Within HSE06 hybrid DFT, orthorhombic Ba₄MgSbO₈ (space group Cmmm, #65) is found to have a theoretical energy band gap of 0.00 eV. tetragonal Mg₂Rh₅CuSi₂ (space group P4/mbm, #127) was studied in r2SCAN meta-GGA, where its bare plasma frequency ω_pl equals 3.37 eV, its RMS Fermi velocity equals 3.99 ×10⁵ m/s, its bulk resistivity × electron mean free path equals 19.1 ×10⁻¹⁶ Ω m², its minimum plasma frequency equals 2.65 eV, its largest principal value of ω_p equals 4.49 eV and its resistivity × MFP along the best axis equals 11.1 ×10⁻¹⁶ Ω m².